Computed values

## OsSi (space group Pm-3m), free-standing 3.95 nm thick (110) film, 19 atomic layers, 300 K, current along [1-10]
RPBE on rescaled r²SCAN geometries results
remark: not checked against measurements
ballistic conductance per width G/W at -0.2 eV relative to the Fermi level: 23.2 G₀/nm
ballistic conductance per width G/W at -0.1 eV relative to the Fermi level: 21.9 G₀/nm
ballistic conductance per width G/W at +0.1 eV relative to the Fermi level: 19.3 G₀/nm
ballistic conductance per width G/W at +0.2 eV relative to the Fermi level: 20.1 G₀/nm

## SiO2(101) (α-cristobalite, 4.9 single silanols/nm²), band of the torsion of OH bonded to Hf (one mode per cell) at the reacting site before the step Hf-O-H* + GaMe3 → Hf-O-GaMe2* + CH4 (earlier: HfCl4 binds at O-H and loses Cl as HCl, then H2O replaces the grafted group's Cl with OH, releasing HCl (three times)), 1.6 nm² cell
DFT (PBEsol) results
remark: such values missed their lab check in r2SCAN+rVV10; less sure, as it couples to atoms that were held
harmonic frequency: 419 1/cm

## GaN(10-10) with one NH2 on each surface Ga atom and one H on each surface N atom, surface Ga atom (bonded to 3 N, and to S of the adsorbate; 1.8 Å below the adsorbate-free surface's top heavy atom) beside the adsorbed product of the step NH2* + H2S → SH* + NH3, coverage 1.01 per nm²
r²SCAN on r²SCAN+rVV10 geometries results
remark: the product may have lower forms
Bader effective charge of gallium in the ground state: 1.53 e
Bader charge on Ga in the core-hole state, including the charge of the hole: 1.81 e

## hexagonal La2O3 (space group P-3m1), Hf on La's site next to Sr on La's site, charge +1, spin 1/2, about C1 symmetry, nucleus: O with 1 Hf at 2.01 Å and 3 La at 2.52 to 2.81 Å, part of the defect, 2.42 Å from the atom with the most spin
HSE06 hybrid DFT results
remark: a lower, rearranged state exists
site-projected net spin of p character (PAW sphere): 0.195 electrons

## bixbyite In2O3 (space group Ia-3), Mg on In's site next to Ti on In's site, charge +1, spin 1/2, on the In site with 6 O at a mean 2.18 Å and the In site with 6 O at a mean 2.19 Å, about C1 symmetry, nucleus: Ti with 6 O at 1.93 to 2.06 Å, part of the defect, 1.93 Å from the atom with the most spin
DD-PBE0 on HSE06 geometries results
remark: transition-metal guests' couplings missed their lab check; a lower, rearranged state exists; much of the isotropic part may be the PAW potential's error; the orbital term is left out, and may be large
⁴⁷Ti isotropic hyperfine coupling constant: 5.82 MHz

## cubic Mo (molybdenum) (space group Im-3m), cleavage along a (100) plane doped with Te at Mo sites, 2.52 Te per nm² or 1 per 4 primitive cells of the plane, neutral cell, cut between atomic planes 1.58 Å apart
r2SCAN meta-GGA results
remark: r2SCAN probably overstates the clean faces' magnetism
decohesion stress at 2.2 Å opening without atomic relaxation: 10.2 GPa

## amorphous Al3O3N, reaction Al-N + NH3 → Al-NH2 + H-N of one molecule with one Al-N bond, at one 1.88 Å bond picked for a low transition state and for a low product, with the attacked Al bonded to 4 O and 1 N, and the leaving N to 4 Al at angles of 89°, 109° and 110° to the bond
PBE0-D3(BJ) on r²SCAN+rVV10 geometries results
remark: barely checked against measurements; a learned potential made the glass; other bonds change too; probably about 0.2 eV too low, to judge by coupled cluster on molecules; the search is unsure in glasses with a metal; the attacked bond doesn't fully break
transition state energy E_TS (referenced to the free gas and pristine glass): 1.18 eV

## wurtzite AlN (space group P63mc), Y on Al's site next to Y on Al's site, charge -1, spin 1/2, about Cs symmetry, nucleus: Al with 4 N at 1.79 to 1.92 Å, 3.28 Å from the atom with the most spin
HSE06 hybrid DFT results
spin-up minus spin-down electron count in the atom's Voronoi cell: 0.004 electrons
net s-electron spin within the atom's projector augmented-wave sphere: 0.001 electrons
site-projected net spin of p character (PAW sphere): 0.001 electrons
d contribution to the site's PAW-sphere spin magnetisation: 0.001 electrons